First-principles data

Within ωB97M-V//r2SCAN+rVV10, the ligand transfer F* + Htfac → tfac* + HF (tfac = trifluoroacetylacetonate), which hands tfac to a top Si atom (originally bonded to 3 O and 1 F) on α-cristobalite SiO2(101) with an F coverage of 4.9 nm⁻² (surface unit cell of 1.63 nm²) (remark: r2SCAN+rVV10 missed its lab check on barriers; the product has a lower form) is found to have an overall barrier including desorption (largest rise from any state to a later one) of 1.36 eV.
Within r²SCAN, an O atom (bonded to 3 Ga at 1.94 to 1.97 Å) in amorphous ternary oxide containing gallium and zinc in a mole ratio of 5 to 1 (non-defective cell, melt-quench realization 6) (remark: such values missed their lab check; a learned potential made the glass) is found to have a ¹⁷O C_Q of 3.07 MHz and an EFG asymmetry parameter η of 0.71.
An In atom (bonded to 5 O; 3.03 Å from the defect) at interstitial H (charge +1; as a hydroxyl; nearest metals In at 2.6 Å, In at 2.6 Å, In at 2.7 Å, Zn at 2.8 Å and Zn at 2.9 Å) in amorphous ternary oxide containing indium and zinc in a mole ratio of 2 to 1 was studied in HSE06 on r2SCAN geometries (remark: such values missed their lab check, which had only other elements; a learned potential made the glass), where its QCC C_Q for In-115 equals 97 MHz.
Within r²SCAN, an In atom (bonded to 5 O; to 6 O without the defect; 2.30 Å from the defect) at an O vacancy (charge +2; the missing O was bonded to 2 In and 1 Ga; nearest metals In at 2.2 Å, In at 2.3 Å, Ga at 2.8 Å, Ga at 3.3 Å and Ga at 3.5 Å) in amorphous In-Ga oxide (In:Ga = 1:2) (remark: not checked against measurements; a learned potential made the glass; includes a lasting rearrangement of the glass; without the cell's charged background, about 0.2 eV higher per unit of positive charge; with the core hole its sign may differ) is found to have an initial-state ΔBE(In 1s) vs. the In mean in the defect-free film of 0.49 eV and an initial-state chemical shift of the In 1s XPS binding energy from the same atom's defect-free value of 0.67 eV.
Within r²SCAN, a Ga atom (bonded to 4 O at 1.80 to 1.86 Å) in amorphous ternary oxide containing indium and gallium in a mole ratio of 1 to 5 (non-defective cell, melt-quench realization 5) (remark: such values missed their lab check; a learned potential made the glass) is found to have a ⁷¹Ga C_Q of 10.7 MHz and an EFG asymmetry parameter η of 0.17.
A C–vacancy defect pair (C_{Al}–V_{O}) in alpha-alumina (total magnetization (μB): 1 for q = 0, 2 for q = -1) was studied in r²SCAN (remark: it has rearranged away from the named sites; one charge is never the lowest (negative U); the same atoms are lower as another defect; a lower electronic state was found; such values missed their lab check), where its Franck–Condon relaxation energy in charge state 0 after a vertical transition from charge state -1 equals 1.85 eV and its Franck–Condon relaxation energy in charge state -1 after a vertical transition from charge state 0 equals 3.72 eV.
Within r2SCAN+rVV10, N2 adsorbed on aminated monoclinic HfO2(001), with 3.8 bridging NH2 and 3.8 bridging OH per nm² (coverage 0.95 per nm², intact) (remark: the surface is metastable, as it has a lower form) is found to have a min. d(N–Hf), adsorbate N to surface Hf of 2.71 Å and a largest Δd(N-N) on adsorption of 0.001 Å.
Within rev-vdW-DF2//r2SCAN+rVV10, the reaction F(g) → F(surface) on initially clean W(100) after adsorption of 15.0 F atoms per nm² (surface unit cell of 0.80 nm²) (remark: r2SCAN+rVV10 missed its lab check; r2SCAN+rVV10's magnetism here may be an artefact) is found to have a mean energy change of the reaction on going from zero to this coverage of -5.36 eV.
the reaction Ru(MeCp)2* + H* → Ru(MeCp)* + MeCpH* on Ru(0001) precovered with 10.1 H per nm² (1.59 nm² cell, MeCpH: 1-methylcyclopentadiene) was studied in harmonic transition-state theory on r2SCAN+rVV10//rev-vdW-DF2 (remark: the same calculation in rev-vdW-DF2 missed its lab check on clean surfaces' barriers; the search may have missed a lower arrangement of the layer; the path may rise further; only an estimate, as no saddle converged; may be too fast, as any rise to the separated fragments isn't counted), where its log10 of the site-normalized forward rate constant in s⁻¹ at unit coverages, 200 °C equals 0.4, its log10 of the site-normalized forward rate constant in s⁻¹ at unit coverages, 300 °C equals 2.5 and its log10 of the site-normalized forward rate constant in s⁻¹ at unit coverages, 400 °C equals 4.0.
Within B3LYP-D4/C-PCM with no outer waters, [In(C10H13N2O8)(H2O)] dissolved in water (capped trigonal prismatic, singlet, ligand bound by 2 amine N and 4 carboxyl O, protonated at carboxyl O; ligand, in any protonation state: ethylenediaminetetraacetate) is found to have a min. In–O bond length (ligand carboxyl O) of 2.173 Å, a longest In–O(carboxyl) bond length of 2.419 Å, a shortest interatomic distance from In to the ligand's amine N of 2.365 Å, a longest indium–amine N bond length of 2.393 Å and an indium–water bond length of 2.267 Å.
Within r2SCAN + one-dimensional multiphonon theory with HSE06 coupling, C on O's site in monoclinic ZrO2 (space group P21/c) (on the O site with 3 Zr neighbours at a mean 2.09 Å, net spin 2 μB at charge +2 and 1 μB at charge +1, in a metastable form at charge +1) (remark: one charge is never the lowest (negative U); the spin is unsure; the host also self-traps holes; such values missed their lab check badly, and real capture can be far faster) is found to have a direct nonradiative multiphonon hole capture cross section at room temperature, initial charge state +1 of 6.3e-22 cm².
Within HSE06 on r2SCAN geometries, an O atom (bonded to 3 In at 2.06 to 2.13 Å) in amorphous InGaZnO4 (cooled at 3 K/ps) (defect-free, quenched sample 6) (remark: such values missed their lab check; a learned potential made the glass) is found to have a ¹⁷O C_Q of 4.82 MHz.
H at an interstitial site near the interface between (0001)-oriented 4H-SiC and its Al2O3 overlayer (interface 2, 4H-SiC(000-1) (C face) against a-Al2O3, site 0.4 Å into the Al2O3, nearest neighbours 1 C for charge +1 and 1 C for charge -1) was studied in HISS (remark: one site in one model; includes a wider rearrangement of the stack; the same calculation in HSE06 missed its lab check), where its +1/-1 trap level above the valence band edge of 4H-SiC equals 0.85 eV.
Within DD-PBE0, H_i in a-In-Ga-Zn-O (In:Ga:Zn = 4:1:1) (174-atom model no. 7, EF = E_CBM, chemical potential from ½H2) (remark: a learned potential made the glass; the activation energy is too high, to judge by measurements; corrected for the glass's own relaxation) is found to have a combined formation (lowest) and long-range migration energy, E_f + Eb, in the +1 charge state of 0.00 eV.
Within PBE0-D3(BJ)//ωB97X-D3(BJ), the gas-phase ion-pair formation e⁻ + Ru(CO)4(py) → Ru(CO)3(py)⁻ + CO⁺ + e⁻ (py: pyridine) (remark: not checked against measurements) is found to have a minimum energy thermochemically required for the reaction at 0 K of 14.11 eV.
Within PBEsol ΔSCF on r2SCAN+rVV10 geometries, a surface O atom (bonded to H and Sn, and to In of the adsorbate; 0.1 Å above the adsorbate-free surface's top heavy atom; one of 2 alike) beside the adsorbed product of the step O-H* + O-InMe2* → (O)2InMe* + CH4 (earlier: InMe3 binds at O-H and loses Me as CH4) on hydroxylated rutile SnO2(110) with 4.7 terminal and 4.7 bridging OH per nm² (surface coverage 0.78 nm⁻²) (remark: its lab check passed, but had no case like this; the product may have lower forms) is found to have an O 1s BE (vs. E_vac of the adsorbate-free surface, one-point calibration to experiment) of 537.06 eV and an O 1s CLS relative to the substrate component of 1.12 eV.
Within HSE06 on r2SCAN geometries, an O atom (bonded to 3 In and 1 Zn; 2.99 Å from the defect) at an O vacancy holding one H (charge +1; as H on metal; the missing O was bonded to 4 In; nearest metals In at 2.0 Å, In at 2.4 Å, In at 2.5 Å, In at 2.7 Å and Zn at 3.1 Å) in amorphous ternary oxide containing indium and zinc in a mole ratio of 5 to 1 (remark: such values missed their lab check; a learned potential made the glass) is found to have a ¹⁷O C_Q of 2.16 MHz.
Within harmonic transition-state theory on RPBE//rev-vdW-DF2, the reaction Co(acac)3* → Co(CH3C(O)CHC(CH2)O)(acac)2* + H* on Si-terminated CoSi2(111) precovered with 2.0 N(CH3)2 per nm² (1.49 nm² cell, acac: acetylacetonate) (remark: may be too fast, as any rise to the separated fragments isn't counted; the reactant is unbound in this method, so this means little) is found to have a 200 °C forward rate constant, log10(k/s⁻¹) of -17.2, a 300 °C forward rate constant, log10(k/s⁻¹) of -12.2 and a 400 °C forward rate constant, log10(k/s⁻¹) of -8.8.
Within optB88-vdW//rev-vdW-DF2, (CH3)3CNH2* on CH2CHCH2-precovered Mo(110), 2.7 CH2CHCH2 nm⁻² (1.12 nm² surface supercell) (remark: the same calculation in rev-vdW-DF2 missed its lab check on clean surfaces) is found to have an adsorption energy E_ads (negative = bound) of -1.05 eV and a weakening of adsorption relative to the clean surface (positive if weaker) of 0.35 eV.
Within HSE06-D3(BJ)//r2SCAN+rVV10, the etch step (*Si)Si(OH)3 + H2O(g) → *SiH + Si(OH)4(g) (H2O breaking the last Si-Si back bond; once the site has reacted with 2 H2O) on (100) surface of Si0.5Ge0.5 in the 2×1 reconstruction with one H at each end of every dimer (starting coordination of the Si site: 3 O at 1.63, 1.64, 1.64 Å + 1 Si at 2.35 Å, scissile bond 2.35 Å, A_cell = 1.22 nm²) (remark: r2SCAN+rVV10 missed its lab check on barriers; one random arrangement of the alloy) is found to have an E_act (adsorbed reactants → TS) of 1.32 eV and a TS energy relative to isolated reactants of 0.91 eV.
Within PBEsol on HSE06 geometries, an O vacancy (charge +2; 3.9 Å into the amorphous InGaZnO4 from the interface; nearest its centre are O at 1.7 Å, Ga at 1.8 Å and O at 1.8 Å) in a stack of amorphous Al2O3 on amorphous InGaZnO4 (remark: atoms' shifts narrowly missed their lab check; one small model of the interface; includes a wider rearrangement of the stack; an unsure alignment) is found to have an initial-state O 1s XPS shift produced by the defect at a single atomic site 2.5 Å from its center of 0.28 eV, an initial-state Ga 2p XPS shift produced by the defect at a single atomic site 2.7 Å from its center of 0.38 eV, a defect-induced ΔEB(O 1s) (initial state, one atom 3.0 Å from the defect center, lower of 2 distinct values there) of -0.29 eV, an initial-state O 1s BE shift due to the defect for the atom with the higher of 2 distinct values 3.0 Å from its center of 0.23 eV, an initial-state In 3d XPS shift produced by the defect at a single atomic site 3.1 Å from its center of -0.23 eV and a defect-induced ΔEB(O 1s) (initial state, one atom 3.2 Å from the defect center, lower of 2 distinct values there) of 0.00 eV.
Mo(CO)6 on 1 ML Cl-capped Si(111) (one Cl atop each top Si) (0.87 intact molecules per nm²) was studied in r2SCAN+rVV10 (remark: not checked against measurements), where its adsorption energy (negative if bound) equals -0.33 eV.
Within r²SCAN, vacancy-assisted Cd migration in molybdenum mononitride (space group Pnma) (replacing molybdenum, paired with a molybdenum vacancy, with b < c < a) (remark: a structure wasn't relaxed in its final electronic state) is found to have a Bader charge on Cd at the saddle point of 1.06 e, a magnetic moment of Cd at the transition state of 0.02 μB, a relaxation volume at the saddle point of 4.4 Å^3, a d_min(Cd-N) at the TS of 2.23 Å and a d_min(Cd-Mo) at the TS of 2.77 Å.
Y-site Mn in C-type yttrium oxide (charge +1, spin 3/2, on the Y site with 6 O at a mean 2.28 Å, about S6 symmetry, nucleus: Mn with 6 O at 1.99 to 2.00 Å, part of the defect and with the most spin) was studied in HSE06 (remark: not checked against measurements), where its ⁵⁵Mn quadrupole coupling constant CQ equals 10.1 MHz and its EFG asymmetry parameter η equals 0.00.
The Ag interstitial in 2H-molybdenum diselenide (chemical potentials referenced to the elemental phases) was studied in rev-vdW-DF2 with HSE06 band edges (remark: a lower state may be missing; not checked against measurements), where its defect formation enthalpy with the Fermi energy at midgap equals 1.92 eV and its favoured charge state with the Fermi energy at the middle of the band gap equals 1 e.
A Ga–vacancy defect pair (Ga_{Al}–V_{N}) in wurtzite aluminum nitride (space group P63mc) (charge -2, spin 1/2, about Cs symmetry, nucleus: N with 3 Al at 1.85 to 1.86 Å and 1 Ga at 2.06 Å, 4.3 Å from the atom with the most spin, mean of 2 alike) was studied in PBEsol on HSE06 geometries, where its ¹⁴N isotropic hyperfine coupling constant equals 5.69 MHz, its ¹⁴N anisotropic hyperfine constant b (A∥ = a + 2b) equals 0.71 MHz, its ¹⁴N quadrupole coupling constant e²qQ/h equals 0.76 MHz and its site spin magnetisation (Voronoi-cell integration) equals 0.015 electrons.
H2* dissociation to 2 H* on Rh(211) + 2.2 MeCp/nm² (1.78 nm² surface supercell) was studied in harmonic transition-state theory on r2SCAN+rVV10//rev-vdW-DF2 (remark: the same calculation in rev-vdW-DF2 missed its lab check on clean surfaces' barriers; an adsorbed state may be short-lived; it may split as it lands; no saddle, as the path falls straight to the products; the slab's lower magnetic state isn't used), where its 200 °C forward rate constant, log10(k/s⁻¹) equals 12.8, its 300 °C forward rate constant, log10(k/s⁻¹) equals 12.8 and its 400 °C forward rate constant, log10(k/s⁻¹) equals 12.8.
The reaction P2(g) → P2* (adsorption of a growth species) on clean GaAs(001)-c(4×4)α (1.28 nm² cell) was studied in HSE06-D3(BJ)//r2SCAN+rVV10 (remark: not checked against measurements), where its ΔE_ads (negative when energetically favorable) equals -1.49 eV.
Ga-site As in monoclinic gallium oxide (4-fold O-coordinated Ga site, mean distance 1.84 Å, total magnetic moment 0 μB for q = +2 and 1 μB for q = +1) was studied in DD-r2SCAN (remark: one charge is never the lowest (negative U); the host also self-traps holes; from an extrapolated curve; such barriers missed their lab check, and real ones can be far lower), where its non-radiative hole-capture barrier by Marcus theory, starting from charge state +1 equals 0.49 eV.
hafnium at the Σ13 (320)[001] symmetric tilt boundary of face-centered cubic Cu (one segregated atom for every 0.69 nm² of boundary) was studied in r²SCAN (remark: not checked against measurements), where its solute segregation energy at the fracture surface, lowest-energy site of both surfaces, relative to a substitutional site in bulk Cu (negative means attraction to the surface) equals -0.32 eV.
Within HSE06 on r2SCAN geometries, an O atom (bonded to 1 Ga and 2 Zn at 1.86 to 2.06 Å) in amorphous ternary oxide containing gallium and zinc in a mole ratio of 2 to 1 (non-defective cell, melt-quench realization 7) (remark: such values missed their lab check; a learned potential made the glass) is found to have a ¹⁷O C_Q of 3.84 MHz.
Within r2SCAN on r2SCAN+rVV10 geometries, one Ar atom in WO3 (amorphous) (at the limiting aperture of a single model cell, centered 3.4 Å from the closest atom of the undeformed glass, with a nearest contact of 3.40 Å from diffusant Ar to network O) (remark: not checked against measurements; a learned potential made the glass; its cells are open ones, with large voids; one of the path's saddles is unconfirmed, so the barrier may be too low) is found to have a permeation energy barrier ΔE_perm (top of the easiest pathway through the glass, with the free gas as zero) of -0.03 eV.